Computed values

With DFT-PBE, we obtain for Pb2HfRuO6 in C2/m a mean distance d_avg of the 12 nearest atoms from the Pb site of 2.879 Å.

With DFT-PBEsol, we obtain for Nb2Ti3W3N8 in P3m1 (ε_biax = +2% in the (0001) plane) a D(E) averaged from about 0.4 eV below to about 0.4 eV above E_F of 0.350 states/eV per atom, an E_strain of 17.65 meV atom⁻¹ and an average in-plane stress (tensile positive) of 13.85 GPa.

With DFT (LDA), we obtain for Fe6CoPt5 in P4/mmm a D(E) averaged from about 0.4 eV below to about 0.4 eV above E_F of 0.989 states/eV per atom, a spin polarization near the Fermi level of -24.23 % and a maximum site-projected spin moment of 2.729 μB.

With PET-OMat-S (machine-learned potential), we obtain for Mn2Fe5Co in Amm2 a VRH shear modulus G of 80.21 GPa and an isotropic Young's modulus in the Voigt–Reuss–Hill (VRH) scheme of 207.0 GPa.

Calculations on Li2RhInO4 in P-3m1 with MACE-MPA-0 (machine-learned potential) yield a mean atomic volume of 13.2 Å^3/atom.

Calculations on NiAl2 in Immm with DFT-r2SCAN yield a D(E) averaged from about 0.2 eV below to about 0.2 eV above E_F of 0.268 states/eV per atom and a mean Fermi speed of 7.415 10⁵ m/s.

Calculations on tetragonal Ru2Si3 in P-4c2 (-0.75% biaxial strain in the (001) plane) with DFT-PBEsol yield a relative change in the (001) interplanar spacing of 0.635 %.

Calculations on BiSeBr in Pnma (in the BiSBr lattice) with rVV10 yield a m_e* of 0.28 m_0.

Calculations on In2Ga3As5 in R3m (ε_biax = +0.75% in the (0001) plane) with DFT-PBEsol yield an E_strain of 1.131 meV atom⁻¹ and an average in-plane stress (tensile positive) of 0.961 GPa.

With DFT-r2SCAN, we obtain for Zr3MoTi4Si8 in Pmm2 a D(E) averaged from about 0.4 eV below to about 0.4 eV above E_F of 0.525 states/eV per atom.

With DFT-PBE, we obtain for B2 AgMg in Pm-3m a formation energy of -0.25 eV per atom. Experiment gives it a formation enthalpy of -9.2 kcal/mol (298 K).

Calculations on HfTi3O8 in C222 (ε_biax = +3% in the (010) plane) with DFT-PBEsol yield a theoretical minimum direct band gap of 1.998 eV.

Calculations on Zr2GeSiO8 in I-4 (uniaxial strain ∥ [100]: +1.6%) with PET-OMat-S (machine-learned potential) yield a mean atomic volume of 10.5 Å^3/atom.

Calculations on CdB2I8 in P-3m1 with PBE+D3(BJ) (remark: doubtful) yield a directional harmonic mean hole mass ⟨1/m_h*⟩⁻¹ of 1.064 m_0.

With SevenNet-0 (machine-learned potential), we obtain for Cd2HgSe3 in Imm2 a mean atomic volume of 30.3 Å^3/atom.

Calculations on TiSn3Se8 in C2/m (ε_biax = -1% in the (100) plane) with r2SCAN+D3(BJ) yield a mean atomic volume of 25.1 Å^3/atom.